HgZnSe2 (I-42d) by r²SCAN -> aa component of the lattice thermal conductivity tensor at room temperature (BTE with r2SCAN force constants) 0.99 W/m·K, κL along b at room temperature (r2SCAN, phonon BTE) 0.99 W/m·K, phonon thermal conductivity along the c axis at room temperature from r2SCAN Boltzmann transport calculations 1.15 W/m·K, cutoff MFP giving half of the total lattice thermal conductivity at room temperature by the BTE with the r2SCAN meta-GGA 30.5 nm, κL (avg., isotopically pure, 300 K, r2SCAN-BTE) 1.05 W/m·K, Γ_4ph/Γ_total of heat-carrying phonons at room temperature (r2SCAN, BTE) 31.0 %
Ti₂TlC (R3̄m), spin-orbit: if heavy by Ziman's formula (on r2SCAN's electron-phonon coupling, with PBEsol's spin-orbit correction) -> r2SCAN phonon-limited temperature coefficient of resistivity α at room temperature with any correction for spin-orbit coupling 0.416 % per K
half-Heusler ScPtSb by strained cells' stresses (r2SCAN) -> P-wave modulus M as provided to AMSET 205 GPa
ScBeB₂ (P3̄m1), spin-orbit: if heavy by r²SCAN -> ω_log 43.8 meV, clean-limit London penetration depth (r2SCAN, with any spin-orbit correction) 46 nm, ξ0 (clean limit, r2SCAN + any SOC correction) 133 nm, superconducting gap variation across the Fermi surface (r2SCAN, SOC-corrected where applicable) 54 %, product λ⟨ω²⟩ of EPC constant and mean square phonon frequency in r2SCAN, with any SOC correction 1482 meV²
Sm6Ni20As13 (P-6) by r2SCAN+rVV10 -> formation energy from the elements -0.76 eV per atom
LiBTe₂ (I4̄2d) by r2SCAN+rVV10 -> magnetic moment per atom 0.00 μB per atom
Cu2Be13Te14 (Pm) by r²SCAN -> formation energy from the elements -0.40 eV per atom
Hg2As3P (P21) by r²SCAN -> cutoff MFP giving half of the total lattice thermal conductivity at room temperature by the BTE with the r2SCAN meta-GGA 38.7 nm, κL (avg., isotopically pure, 300 K, r2SCAN-BTE) 0.60 W/m·K, Γ_4ph/Γ_total of heat-carrying phonons at room temperature (r2SCAN, BTE) 21.0 %
DyPaNi₂B₈ (I4/mmm) by r²SCAN -> formation energy from the elements -0.64 eV per atom
LiMoF₄ (P2₁/c), temperature: 300 by Boltzmann equation in r2SCAN+U+rVV10 -> mean phonon Γ/ω at room temperature (r2SCAN+U BTE) 7.33 %, relative contribution of phonon coherences to the lattice thermal conductivity at room temperature (BTE, r2SCAN+U) 15.49 %
calcium selenide (P6₃/mmc) by r²SCAN -> crystal density 3.73 g/cm3, formation energy ΔEcp relative to the most competing phases 77 meV/atom, cohesive energy (E_coh) 4.55 eV per atom [expt.: CaSe (Fm-3m): density = 3.8 g/cm³, cohesive energy = 185 kcal/mol]
CsKCdSiTe₄ (C2/c), temperature: 300 by Boltzmann equation in PET-MAD, on a structure that the potential relaxed and DFT didn't -> wave-like tunneling fraction of κL at room temperature from the Boltzmann transport equation with a machine learning potential 46.24 %, τ_4ph⁻¹/τ_tot⁻¹ for heat-carrying phonons at room temperature (machine-learned potential, Boltzmann equation) 10.5 %, mean free path above which phonons carry half of the heat at room temperature (Boltzmann transport, machine-learned potential) 10.5 nm, a-axis lattice thermal conductivity at room temperature (BTE, machine-learned potential) 0.28 W/m·K, κL along b at room temperature (BTE, MLIP) 0.27 W/m·K, lattice thermal conductivity κL in the c direction at room temperature from the phonon BTE with a machine learning interatomic potential 0.24 W/m·K
Li2MgCdP2 (P-4m2) by r²SCAN -> computed minimum vertical gap between the valence and conduction bands 1.95 eV
KB3Se5 (P21212) by r²SCAN -> formation energy from the elements -0.44 eV per atom
V₅NiSi₂ (P4̄m2) by r²SCAN -> crystal density 6.18 g/cm3, cohesive energy (E_coh) 5.14 eV per atom, density of states at the Fermi energy 0.806 per eV per atom
ZrTc2Zn (Fm-3m) by r2SCAN+rVV10 -> volume per atom 15.5 Å³/atom
WSi2 (C222) by r²SCAN -> bulk modulus K 236 GPa [expt.: WSi2 (I4/mmm): bulk modulus = 222 GPa]
calcite-type aluminum orthoborate (R3̄c), temperature: 300 by r²SCAN -> largest eigenvalue of κ_lat (r2SCAN, phonon BTE, T = 300 K) 45.21 W/m·K, κL (avg., isotopically pure, 300 K, r2SCAN-BTE) 44.95 W/m·K, Γ_4ph/Γ_total of heat-carrying phonons at room temperature (r2SCAN, BTE) 3.3 %, cutoff MFP giving half of the total lattice thermal conductivity at room temperature by the BTE with the r2SCAN meta-GGA 36.5 nm, aa component of the lattice thermal conductivity tensor at room temperature (BTE with r2SCAN force constants) 45.21 W/m·K, κL along b at room temperature (r2SCAN, phonon BTE) 45.21 W/m·K
Mg4Se3S (P-43m) by r²SCAN -> formation energy from the elements -1.51 eV per atom
AgMg₂AlTe₄ (I4̄2m), carriers: holes by a model fitted to full electron-phonon transport (PBEsol, on bands fitted to HSE06's, with spin-orbit coupling) -> p-type PF_max (averaged over directions, model fitted to full electron-phonon matrix elements) 6.8 μW/(cm K²)
Cu₂Ge₃As₂Te₂ (Imm2) by r2SCAN+rVV10 -> crystal density 5.80 g/cm3, formation energy ΔEcp relative to the most competing phases 15 meV/atom, cohesive energy (E_coh) 3.57 eV per atom, density of states at the Fermi energy 0.12 per eV per atom
InTeBr (P3m1) by HSE -> computed minimum vertical gap between the valence and conduction bands 2.32 eV, bandgap calculated with spin–orbit coupling (SOC) 2.01 eV
CuCdBS₃(011) slab (Cc) by r2SCAN+rVV10 (remark: perhaps lowered by a distortion) -> specific surface energy 0.61 J m-2
Al₂Ti₃Si₂O₁₃ (P31m) by r²SCAN (remark: without LO-TO splitting) -> highest optical phonon frequency at Γ 1228 1/cm
BaAg₂GeTe₄ (I222) by derived from Boltzmann transport at a constant relaxation time (r2SCAN's bands fitted to HSE06's, with spin-orbit coupling), and from Boltzmann transport with scattering in proportion to the density of states (r2SCAN's bands fitted to HSE06's, with spin-orbit coupling) -> zero-doping Seebeck coefficient α at room temperature on which the constant-τ and τ⁻¹ ∝ DOS models agree 10 μV K⁻¹
CaSi(BO₃)₂ (R3̄) by HSE -> computed energy band gap 7.86 eV
Hf2RhIrBi2 (P-4m2) by Meep, on r2SCAN with the gap of HSE06 -> WGP extinction ratio at 365 nm 54.0 dB, wire-grid transmittance T at λ = 365 nm 55 %
HfTa2Nb5 (P4/mmm) by r²SCAN -> bulk modulus K 165 GPa
Ti₃Al₇C₂ (P3̄m1) by r²SCAN -> crystal density 3.35 g/cm3, formation energy ΔEcp relative to the most competing phases 106 meV/atom, cohesive energy (E_coh) 4.93 eV per atom, density of states at the Fermi energy 0.39 per eV per atom
CuNbO₃ (R3̄c), wavelength: 193 by HSE -> n(193 nm, HSE06) 2.58, Δn at 193 nm (HSE06 bands) 0.079
fluorite-type PtGa₂ by r²SCAN -> elastic shear modulus 23 GPa, Young modulus 66 GPa
cubic perovskite SrNbO₃(221) slab by r²SCAN -> specific surface energy 1.42 J m-2